Computed values

| compound | symmetry | case | method | remark | result |
|---|---|---|---|---|---|
| Ti₆O (titanium oxide) | P3̄1c | evaluated at temperature T = 600 K | DFT (r2SCAN) | metallic, and in good metals electrons carry most of the heat; by r2SCAN, their part is 7.7 W/(m K) at 300 K; the lattice part leaves out scattering by electrons, so may be too high | lattice thermal conductivity 5.7 W/(m K); isotopically pure lattice thermal conductivity 5.8 W/(m K); lattice thermal conductivity in 100 nm grains 4.7 W/(m K); lattice thermal diffusivity 2.2 mm²/s; isochoric heat capacity 2.62 MJ/(m³ K); heat capacity weighted anharmonic linewidth percent of frequency 1.6 |
| Ti2GaC MAX phase | P63/mmc | at 600 K | DFT (r2SCAN) | metallic, and in good metals electrons carry most of the heat; by r2SCAN, their part is 50 W/(m K) at 300 K; the lattice part leaves out scattering by electrons, so may be too high | lattice thermal conductivity (a) 8.4 W/(m K); lattice thermal conductivity (b) 8.4 W/(m K); lattice thermal conductivity (c) 5.8 W/(m K) |
| Cu2BeSnTe4 | I-4 | at 600 K | r2SCAN+rVV10 | - | lattice thermal conductivity (a) 4.3 W/(m K); lattice thermal conductivity (b) 4.3 W/(m K); lattice thermal conductivity (c) 3.6 W/(m K) |
| MnGa2Se4 | I-4 | at 300 K | DFT (r2SCAN) | - | lattice thermal conductivity (a) 5.7 W/(m K); lattice thermal conductivity (b) 5.7 W/(m K); lattice thermal conductivity (c) 8.0 W/(m K) |
| Cr2UO6 | P-31m | at 600 K | r2SCAN+U | - | lattice thermal conductivity (a) 11 W/(m K); lattice thermal conductivity (b) 11 W/(m K); lattice thermal conductivity (c) 12 W/(m K) |
| YCuZnAs₂ (yttrium copper zinc arsenide) | P3m1 | evaluated at temperature T = 300 K | DFT (r2SCAN) | - | lattice thermal conductivity (a) 4.1 W/(m K); lattice thermal conductivity (b) 4.1 W/(m K); lattice thermal conductivity (c) 1.5 W/(m K) |
| Sr2NiMoO6 | I4/m | at 300 K | r2SCAN+U | - | lattice thermal conductivity (a) 2.4 W/(m K); lattice thermal conductivity (b) 2.4 W/(m K); lattice thermal conductivity (c) 2.9 W/(m K) |
| LiMgVO₄ (lithium magnesium vanadium oxide) | Cmcm | evaluated at temperature T = 300 K | DFT (r2SCAN) | - | lattice thermal conductivity 8.3 W/(m K); isotopically pure lattice thermal conductivity 8.3 W/(m K); lattice thermal conductivity in 100 nm grains 6.2 W/(m K); lattice thermal diffusivity 3.0 mm²/s; isochoric heat capacity 2.79 MJ/(m³ K); heat capacity weighted anharmonic linewidth percent of frequency 3.8 |
| BaGa₂Se₄ (barium gallium selenide) | I422 | evaluated at temperature T = 600 K | r2SCAN+rVV10 | - | lattice thermal conductivity 1.4 W/(m K); isotopically pure lattice thermal conductivity 1.4 W/(m K); lattice thermal conductivity in 100 nm grains 1.1 W/(m K); lattice thermal diffusivity 0.94 mm²/s; isochoric heat capacity 1.44 MJ/(m³ K); heat capacity weighted anharmonic linewidth percent of frequency 3.6 |
| CoAl₂Cr₃S₈ (cobalt aluminum chromium sulfide) | R3m | evaluated at temperature T = 300 K | DFT (r2SCAN) | - | lattice thermal conductivity 13 W/(m K); isotopically pure lattice thermal conductivity 13 W/(m K); lattice thermal conductivity in 100 nm grains 5.8 W/(m K); lattice thermal diffusivity 6.2 mm²/s; isochoric heat capacity 2.05 MJ/(m³ K); heat capacity weighted anharmonic linewidth percent of frequency 0.73 |
| Ta₂NiTe₂O₁₀ | P1̄ | evaluated at temperature T = 300 K | r2SCAN+U | - | lattice thermal conductivity (a) 4.5 W/(m K); lattice thermal conductivity (b) 4.2 W/(m K); lattice thermal conductivity (c) 5.0 W/(m K) |
| MgHgSn₂P₄ (magnesium mercury tin phosphide) | I4̄ | evaluated at temperature T = 600 K | r2SCAN+rVV10 | - | lattice thermal conductivity (a) 1.9 W/(m K); lattice thermal conductivity (b) 1.9 W/(m K); lattice thermal conductivity (c) 1.5 W/(m K) |
| Mg₆CdZnO₈ (magnesium cadmium zinc oxide) | P4/mmm | evaluated at temperature T = 300 K | DFT (r2SCAN) | - | lattice thermal conductivity 9.3 W/(m K); isotopically pure lattice thermal conductivity 9.5 W/(m K); lattice thermal conductivity in 100 nm grains 5.5 W/(m K); lattice thermal diffusivity 2.9 mm²/s; isochoric heat capacity 3.27 MJ/(m³ K); heat capacity weighted anharmonic linewidth percent of frequency 2.6 |
| Ca₂Pt₃O₈ (calcium platinum oxide) | R3̄m | evaluated at temperature T = 300 K | DFT (r2SCAN) | - | lattice thermal conductivity 27 W/(m K); isotopically pure lattice thermal conductivity 27 W/(m K); lattice thermal conductivity in 100 nm grains 12 W/(m K); lattice thermal diffusivity 12 mm²/s; isochoric heat capacity 2.33 MJ/(m³ K); heat capacity weighted anharmonic linewidth percent of frequency 0.66 |
| CoMnCrO₄ (cobalt manganese chromium oxide) | P4₁22 | evaluated at temperature T = 600 K | r2SCAN+U | - | lattice thermal conductivity (a) 14 W/(m K); lattice thermal conductivity (b) 14 W/(m K); lattice thermal conductivity (c) 14 W/(m K) |
| Y₂TeSe₂ | Immm | evaluated at temperature T = 300 K | r2SCAN+rVV10 | - | lattice thermal conductivity (a) 5.9 W/(m K); lattice thermal conductivity (b) 6.0 W/(m K); lattice thermal conductivity (c) 2.9 W/(m K) |